DFT results

A V$_{\mathrm{O}}$ (q = 0) center in Y$_{9}$In$_{3}$O$_{2}$ (P$\bar{3}$m1, trigonal) (vs. pure elements, 28 atoms/cell) was studied in DFT-PBEsol, where its E$_{form}$ equals 6.47 eV.
Within DFT-HSE06, a (11$\bar{2}$0) slab of potassium hydrogen sulfide (R3m, rhombohedral) (4.9 Å thick) is found to have a calculated bandgap energy of 4.14 eV.